Simulation summary

PtMn$_7$ in P4/mmm, tetragonal
functional: SevenNet-0 (machine-learned potential)
remark: not the ground state
bulk modulus: 173 GPa

As$_4$SO$_7$ in P-1, triclinic
functional: MACE-MPA-0+D3(BJ) (machine-learned potential)
bulk modulus: 15 GPa

Rh3AgCu2Al2 in Pmmm
functional: PBEsol
bulk modulus: 192 GPa

Ni$_2$Co$_7$ in P-31m, trigonal
functional: r2SCAN
bulk modulus: 218 GPa

PtCsO$_6$I in P312, trigonal
functional: PBEsol
bulk modulus: 56 GPa

Zn3HgSe2Te2 in Amm2
functional: PET-OMat-S (machine-learned potential)
bulk modulus: 45 GPa

ZnPb$_2$SeTe$_2$ in I4/mmm, tetragonal
functional: PET-OMat-S (machine-learned potential)
bulk modulus: 23 GPa

PdSi$_3$P$_4$ in I-42m, tetragonal
functional: SevenNet-l3i5 (machine-learned potential)
bulk modulus: 86 GPa

Au$_2$Ni$_3$Ti in Cmmm, orthorhombic
functional: PET-OMat-S (machine-learned potential)
bulk modulus: 170 GPa

double perovskite MoTiSr$_2$O$_6$ in Fm-3m, cubic
functional: r2SCAN
bulk modulus: 193 GPa

PbNb$_8$ in I4/mmm, tetragonal
functional: PBEsol
bulk modulus: 166 GPa

Al$_4$CoNi$_2$ in P4/mmm, tetragonal
functional: r2SCAN
bulk modulus: 147 GPa

Ag2Cu3CoSn2 in Pm
functional: PET-OMat-S (machine-learned potential)
bulk modulus: 97 GPa

IrHf in P4/mmm, tetragonal, keeping the NbIr lattice
functional: LDA
bulk modulus: 324 GPa

AgCuPt$_6$Fe$_2$ in Cm, monoclinic
functional: PET-OMat-S (machine-learned potential)
bulk modulus: 182 GPa

LaNiO2 in P4/mmm
functional: r2SCAN
remark: doubtful
bulk modulus: 159 GPa